DFT results

KErO2 (R-3m), interstitial H, in the growth that favours it most; r²SCAN with HSE06 band edges; E_form (EF at midgap): 1.47 eV
chalcopyrite GaAgS2 (I-42d, no. 122), gallium self-interstitial (Ga_i), in the growth regime where the defect forms most readily; r²SCAN with HSE06 band edges (remark: further charges may be stable); E_form (EF at midgap): 2.30 eV
CdBeGe2P4 (I-4, no. 82), hydrogen in an interstitial position (H_i), in the growth regime where the defect forms most readily; r²SCAN with HSE06 band edges; E_form (EF at midgap): 1.67 eV
Sr5SeS4 (C2/m), Tb on Sr's site, site 4i at 0.4 0 0.6, in the growth that favours it most; r²SCAN+rVV10 with HSE06 band edges (remark: further charges may be stable); E_form (EF at midgap): -0.90 eV